At the r2SCAN+rVV10 level, the reaction O-H* + AlCl3 → O-AlCl2* + HCl (first ligand exchange) on hydroxylated monoclinic-phase HfO₂(1̄11) at 2.3 terminal OH, 2.3 bridging OH and 2.3 H₂O per nm² (slab area 1.31 nm² per cell) (remark: not checked against measurements; other bonds change too) shows an energy of reaction ΔEr (reactants and products both separated) of -2.11 eV, an energy of reaction with all products still adsorbed, relative to the isolated reactants of -2.78 eV and a gaseous product desorption energy of 0.67 eV.

According to RPBE//r2SCAN+rVV10, the etch step *RuCl2 + *Cl → RuCl3(g) (the Ru is an adatom, and takes Cl from the terrace) on RuAl(110) surface carrying 1.0 Cl atoms per nm² on its terrace (1.00 nm^2 surface supercell) (remark: not checked against measurements; its electronic state is in doubt; r2SCAN+rVV10's magnetism here may be an artefact) has an energy of reaction to the adsorbed products, desorption energy not included of 0.49 eV and an energy of reaction forming the adsorbed product, lowest-energy structure found of 0.54 eV.

According to rev-vdW-DF2 on r2SCAN+rVV10 geometries, the reaction Si-H + NH3 → Si-NH2 + H2 of one molecule with one Si-H bond in silicon-rich amorphous SiN:H containing 13 at.% hydrogen (modeled as Si₅₂N₅₆H₁₆) (lowest identified by screening such bonds) (remark: the same calculation in r2SCAN+rVV10 missed its lab check on reaction energies; the glass is a bond-switching model) has a reaction energy ΔE (from the isolated molecule and bare glass, byproduct released as gas, negative if favorable) of -0.81 eV.

According to rev-vdW-DF2//r2SCAN+rVV10, the etch step (*Ge)GeF3 + HF(g) + NH3(g) → *GeH + GeF4(g) + NH3(g) (HF breaking the last Ge-Ge back bond, with NH3 as the proton's relay; once the site has reacted with 2 HF) on H-terminated Ge(100)-(2×1) (one H per dimer atom) (supercell cross-section 1.28 nm²) (remark: not checked against measurements; may include the relief of strain in an etched pit) has an energy of reaction for infinitely separated reactants and products of 0.58 eV, a reaction energy ΔEr (free reactants to adsorbed products, desorption excluded) of 0.06 eV and a ΔE_des for removal of both gas-phase products of 0.52 eV.

According to RPBE//r2SCAN+rVV10, the reaction O-TaCl4* + H2O → O-TaCl3(OH)* + HCl (co-reactant's ligand exchange; following O-H* + TaCl5 → O-TaCl4* + HCl; the grafted Ta is bonded to two O of the surface; one surface proton has also moved) on hydroxylated hexagonal La₂O₃(0001) (10.0 OH nm⁻²) (periodic surface cell, 1.20 nm²) (remark: not checked against measurements) has an E_rxn (separated products vs. separated reactants) of 0.24 eV, an energy change from the separated reactants to the separated products, at the energetically preferred site found of 0.17 eV, an E(adsorbed products) − E(separated reactants), before desorption of 0.20 eV and a product desorption energy of 0.03 eV.

According to RPBE//rev-vdW-DF2, the surface reaction CH₂CH(a) → CH₂(a) + CH(a) on (Sc,Si)-terminated ScSi(010) in the c < a < b axis convention (remark: not checked against measurements) has a ΔE_rxn (species adsorbed separately) of 0.73 eV.

According to r2SCAN+rVV10, the reaction Hf-O + HF → Hf-F + H-O of one molecule with one Hf-O bond in La₂Hf₂O₇ (amorphous) (at one typical bond) (remark: this method missed its lab check on reaction energies; a learned potential made the glass; the search is unsure in glasses with a metal; the attacked bond doesn't fully break) has a product-state energy with the free molecule plus empty glass as the zero of energy (negative = more stable) of -0.22 eV.

According to r2SCAN+rVV10//rev-vdW-DF2, MoOCl₃_ads → MoOCl₂_ads + Cl_ads on silicon-terminated Mo₅Si₃(110) (remark: this method puts whole depositions too far uphill; a bond is so stretched that an adsorbate may be little more than its pieces) has a ΔE_rxn (species adsorbed separately) of -0.80 eV.

According to rev-vdW-DF2, the reaction Al(acac)(CH3)* → Al(CH3)* + acac* on Rh(100) (acac: acetylacetonate) (remark: this method puts whole depositions too far uphill) has a ΔE_rxn (species adsorbed separately) of 0.59 eV.

According to optB88-vdW//rev-vdW-DF2, the SiBr₂CH₃* → SiBrCH₃* + Br* step on ZrSi₂(021) with Si termination and axes c < a < b (remark: not checked against measurements) has a ΔE_rxn (species adsorbed separately) of -0.60 eV.

At the RPBE//rev-vdW-DF2 level, the surface step Zr(C₂H₅)I₃* → ZrI₃* + C₂H₅* on Al-terminated ZrAl₃(110) with the D0₂₃ structure (remark: this method puts whole depositions too far uphill) shows a ΔE_rxn (species adsorbed separately) of -0.09 eV.

According to RPBE//rev-vdW-DF2, H₂* dissociation to 2 H* on Cp/Ir(111) at 2.5 Cp/nm² (cell cross-section 1.61 nm^2) (remark: not checked against measurements) has a ΔE_rxn (species adsorbed separately) of -0.59 eV.

At the optB88-vdW//rev-vdW-DF2 level, the reaction H2* + Cl* → HCl* + H* on Si-terminated tetragonal MoSi2(112) precovered with 8.1 Cl per nm² (cell cross-section 1.24 nm^2) (remark: not checked against measurements; the surface itself rearranges; the layer rearranges into a lower form than its reference; the layer has a lower arrangement that the search missed; may include a further rebuilding of the surface) shows a ΔE_rxn (species adsorbed separately) of -0.02 eV.

According to RPBE//rev-vdW-DF2, SiHF₂* → SiF₂* + H* on Pt(111) (remark: not checked against measurements) has a ΔE_rxn (species adsorbed separately) of -0.92 eV.

At the rev-vdW-DF2 level, the reaction Ni(CH2CHCH2)(Cp)* + H* → Ni(Cp)* + CH3CHCH2* on Al-terminated NiAl(100) (remark: this method puts whole depositions too far uphill) shows a ΔE_rxn (species adsorbed separately) of -0.95 eV.

According to rev-vdW-DF2, the elementary step Al(CH₃)ClI* → Al(CH₃)Cl* + I* on the Al/Cu-terminated η2-CuAl(001) surface, with cell axes ordered b < c < a (remark: this method puts whole depositions too far uphill) has a ΔE_rxn (species adsorbed separately) of 0.05 eV.

At the r2SCAN+rVV10 level, the ligand transfer O* + Hhfac → O-H* + hfac*, which hands hfac to a top Y atom (originally bonded to 5 O) on bare bixbyite Y2O3(111) (1.94 nm² cell) (remark: not checked against measurements) shows a ΔE from the separated reactants to the product of -3.41 eV and a reaction energy from the separated reactants to the product, in the surface's lowest form found of -3.72 eV.

According to rev-vdW-DF2, the reaction Cu(P(CH3)3)(Cp)* → Cu(Cp)* + P(CH3)3* on Al/Cu-terminated θ-CuAl2(101) (remark: this method puts whole depositions too far uphill; a bond is so stretched that an adsorbate may be little more than its pieces) has a ΔE_rxn (species adsorbed separately) of -0.75 eV.

At the PBE0-D3(BJ) on r2SCAN+rVV10 geometries level, the reaction Nb-O + H2 → Nb-H + H-O of one molecule with one Nb-O bond in amorphous Nb2O5 (at one 2 Å bond picked as typical, with the attacked Nb bonded to 6 O, and the leaving O to 2 Nb at an angle of 163° to the bond) (remark: the same calculation in r2SCAN+rVV10 missed its lab check on reaction energies; a learned potential made the glass; other bonds change too; the search is unsure in glasses with a metal; reducing the cations instead may be far more favourable; the attacked bond doesn't fully break) shows a product-state energy with the free molecule plus empty glass as the zero of energy (negative = more stable) of 1.20 eV.

According to r2SCAN+rVV10, the reaction Ta(NMe2)5 → Ta(NMe2)4* + NMe2* (dissociative adsorption) on bare TiN(100) (1.16 nm² cell) (remark: not checked against measurements; the path was followed in a higher electronic state) has a ΔE_rxn from the separated reactants to the product of -1.88 eV.

According to optB88-vdW//rev-vdW-DF2, the reaction Ni(tmeda)(C2H5)Cl* → Ni(tmeda)(C2H4)Cl* + H* on Ni(111) (tmeda: tetramethylethylenediamine) (remark: this method puts whole depositions too far uphill) has a ΔE_rxn (species adsorbed separately) of -0.28 eV.

According to HSE06-D3(BJ)//r2SCAN+rVV10 with a CCSD(T) cluster correction, the etch step (*Si)SiH3 → *SiH + SiH2(g) (SiH2 leaving; once the site has reacted with 2 H2) on Si₀.₅Ge₀.₅(100)-(2×1):H (one H per dimer atom) (at the Si whose 1.48 Å and 2.35 Å bonds rupture, initially bound to H at 1.48, 1.48 and 1.49 Å and to Si at 2.35 Å, lateral cell area 1.22 nm²) (remark: r2SCAN+rVV10 missed its lab check on desorption; may include the relief of strain in an etched pit; one random arrangement of the alloy) has a reaction energy E_rxn with the separated products as the final state of 2.60 eV.

At the RPBE//r2SCAN+rVV10 level, the reaction H2O(g) + CH3* → OH* + CH4(g) (exchange with a surface group; the molecule's H atom bonds to the surface group's C atom, and the rest of the molecule stays on the surface) at a surface Ga atom on otherwise clean GaN(10-10) (a neighbouring N bears H, 1.32 nm² cell) (remark: not checked against measurements) shows an E_rxn (separated products vs. separated reactants) of -0.81 eV.

According to rev-vdW-DF2, the reaction Ti(CH3)2Cp2* + H* → Ti(CH3)Cp2* + CH4* on Si/Ti-terminated C54-TiSi2(131) (axes a < b < c) (remark: this method puts whole depositions too far uphill; an adsorbate's ring lies on the surface, and has nearly left its metal) has a ΔE_rxn (species adsorbed separately) of -1.56 eV.